Calculations on YbHgO$_{2}$ (R$\bar{3}$m) with r²SCAN yield a g(E$_{F}$) of 0.39 per eV per atom.

Calculations on Mn$_{2}$CoAu (P4/mmm) with r²SCAN yield a g(E$_{F}$) of 0.31 per eV per atom.

With r²SCAN, we obtain for CoAgAl$_{2}$ (P4/mmm) a g(E$_{F}$) of 0.22 per eV per atom.

Calculations on Ni2NdB2C (No. 139) with r²SCAN yield a g(E$_{F}$) of 0.36 per eV per atom.

With r²SCAN, we obtain for ScFeB$_{4}$ (Pbam) a g(E$_{F}$) of 0.25 per eV per atom.

With r²SCAN, we obtain for NbNi3Au2 (Cmmm) a g(E$_{F}$) of 0.57 per eV per atom.

With r²SCAN, we obtain for NbFe$_{4}$Ir (F$\bar{4}$3m) a g(E$_{F}$) of 0.98 per eV per atom.

With r²SCAN, we obtain for La12Ni5In (Immm) a g(E$_{F}$) of 0.89 per eV per atom.